DFT results

When Ba$_3$InZr$_2$O$_9$ (P-3m1) is calculated with r2SCAN meta-GGA (remark: metallic, and in good metals electrons carry most of the heat), the bulk over shear modulus is 1.86, the longitudinal sound speed is 6.20 km/s, the transverse sound speed is 3.47 km/s, the mean sound speed is 3.87 km/s, the Debye temperature is 466 K and the minimum lattice thermal conductivity is 1.2 W/(m K).